Calculated properties

## mercury manganese chloride Hg₂MnCl₆ [C2/m]
r²SCAN+U+rVV10 results
atomic volume: 25 Å³/atom

## sodium calcium iron hydride NaCaFeH₆ [F4̄3m]
r²SCAN results
atomic volume: 10 Å³/atom

## potassium europium bismuth antimonide K₂Eu₂BiSb [P4mm]
r²SCAN+rVV10 results
atomic volume: 42 Å³/atom

## Ag5Sn2Te7 [C2]
r²SCAN+rVV10 results
atomic volume: 32 Å³/atom